Simulation summary

r2SCAN+D3(BJ) predicts that WMoS4 (Cm) (-2.4% biaxial strain in the (100) plane) has a mean atomic volume of 17.3 Å³/atom.
DFT (PBE) predicts that HfZr3O8 (Pmmm, No. 47) has a mean atomic volume of 11.1 Å³/atom.
PET-OMAD-S (machine-learned potential) gives InBP2 (P-4m2, No. 115) a VRH shear modulus G of 55.09 GPa, a Young's modulus E in the Hill approximation of 139.6 GPa, a C11 of 168.9 GPa, a C12 of 56.02 GPa, a C13 of 65.03 GPa and a C33 of 191.4 GPa.
PET-OMat-S (machine-learned potential) predicts that WFePtNi (P4mm, No. 99) has a bulk elastic modulus of 220 GPa.
HSE06@PBE predicts that potassium azide (P4/mmm, No. 123) (lattice fixed to that of RbN3) has a calculated smallest valence-to-conduction band gap at the same k-point of 4.813 eV.
DFT (PBE) gives In6PAs3Sb2 (P3m1, No. 156) a ΔHf of -0.18 eV/atom.
DFT (PBEsol) gives Mn3RhN (Pm-3m, No. 221) ((001)-plane biaxial strain: +3.6%) (remark: doubtful) a mean atomic volume of 10.7 Å³/atom.
rVV10 gives MgSnS2 (P4/nmm, No. 129) a mean atomic volume of 26.8 Å³/atom.
CHGNet 0.3.0 (machine-learned potential) predicts that magnesium zirconate (Cm, No. 8) (under biaxial strain of -3.6% in the (001) plane, other dimensions fixed) has an energy difference ΔE with respect to the unstrained lattice of 31.19 meV per atom and an average in-plane stress (tensile positive) of -11.80 GPa.
LAK gives a 2D slab of In6TeS2Se3 (biaxial in-plane strain ε = +2.4%) (remark: doubtful) a conduction band minimum below the vacuum level of 4.35 eV.
PBE0 predicts that Hf3ZrO8 (P-4m2) has a calculated bandgap of 6.76 eV.
HSE06@PBE gives CsLaS2 (R-3m) (+1% biaxial strain in the (0001) plane) a calculated smallest valence-to-conduction band gap at the same k-point of 3.527 eV.
MEAM (force field) gives MnFe4Co3 (Pm, No. 6) (-1.5% axial strain along [001] at fixed cross-section) an energy difference ΔE with respect to the unstrained lattice of -1.975 meV per atom and a uniaxial stress (+ tensile, − compressive) of -4.576 GPa.
PBE+D3(BJ) gives diindium tritelluride (I41/amd, No. 141) a ΔHf of -0.15 eV/atom. When In2Te3 (cubic, F-43m) is measured, the formation enthalpy is -191 kJ/mol, or -0.396 eV/atom.
rVV10 gives PtTiMo2Te8 (Pmm2) a D(E) averaged from about 0.4 eV below to about 0.4 eV above EF of 0.660 states/eV per atom.
PET-OMat-S (machine-learned potential) predicts that PdRh3 (Pm-3m) has a bulk elastic modulus of 220 GPa.
DFT-LDA gives WMo3Te8 (Imm2, No. 44) (+2.4% axial strain along [010] at fixed cross-section) a calculated smallest valence-to-conduction band gap at the same k-point of 0.944 eV.
DFT (PBEsol) predicts that CuCoNi2Al4 (Pmmm, No. 47) (+2% strain applied along the [010] axis) has a cell parameter a of 2.841 Å, a lattice constant b of 5.858 Å, a c lattice constant of 5.737 Å, a theoretical density of 6.048 g/cm³, an average nearest-neighbor distance of 2.478 Å and a d_min(Cu–first shell) of 2.527 Å.
SevenNet-l3i5 (machine-learned potential) predicts that PtIr3SiGe3 (Pm, No. 6) has a ΔHf of -0.45 eV/atom.
DFT-LDA predicts that BaSrHf2O6 (R3m, No. 160) has a lowest zone-center optical phonon frequency (negative if imaginary) of -146.1 1/cm.
r2SCAN+D3(BJ) gives AlP2N3 (P3m1, No. 156) a calculated bandgap of 0.00 eV.
DFT (PBEsol) predicts that FeRu (Pm-3m, No. 221) has a D(E) averaged from about 0.4 eV below to about 0.4 eV above EF of 0.949 states/eV per atom and a maximum spin magnetic moment on a single atom of 2.445 Bohr magnetons.
DFT (PBEsol) gives a sheet of CrPSe4 (-2.4% biaxial strain in its plane) a net spin moment of 0.50 Bohr magnetons per atom.
r2SCAN meta-GGA predicts that aluminum nitride has a theoretical density of 3.277 g/cm³, an average nearest-neighbor distance of 1.887 Å, a cell parameter a of 3.105 Å, a c lattice constant of 4.975 Å and a mean distance between the aluminum site and the 4 closest atoms of 1.890 Å. Measurements on AlN (P63mc) find a density of 3.255 g/cm³ and a = 3.111, c = 4.974 Å (hexagonal, ceramic, after sintering at 4.95 GPa and 1700 C, X-ray diffraction).
PET-OMat-S (machine-learned potential) predicts that Sc2InBN4 (Cmmm, No. 65) (remark: without LO-TO splitting) has a top zone-centre optical mode of 680 1/cm.
MACE-MPA-0 (machine-learned potential) gives CdSnO2 (R3m, No. 160) a mean atomic volume of 16.9 Å³/atom.
GFN1-xTB (tight binding) gives Sn2GeSi (P3m1, No. 156) (at 3 gigapascals) (remark: without LO-TO splitting) a top zone-centre optical mode of 376 1/cm.
MACE-MPA-0 (machine-learned potential) gives Hf2Ti2VN5 (I4/mmm, No. 139) a lowest zone-center optical phonon frequency (negative if imaginary) of 91.05 1/cm.
DFT (PBEsol) gives Gd2SiMoO8 (I-4, No. 82) a mean atomic volume of 11.8 Å³/atom.
PET-OMat-S (machine-learned potential) predicts that GaAl2Sb2As (P3m1) has a C44 of 26.75 GPa.
r2SCAN meta-GGA predicts that a 2D slab of HfPtS2Se2 has a cell parameter a of 3.659 Å, a lattice constant b of 6.064 Å, an average nearest-neighbor distance of 2.474 Å, a geometric thickness (center to center of the outermost atoms) of 3.183 Å, a d_min(Pt–first shell) of 2.417 Å and a longest Pt–neighbour distance in the first coordination sphere of 2.535 Å.
DFT-LDA predicts that Ga2PAs (P3m1, No. 156) has a bulk elastic modulus of 82 GPa.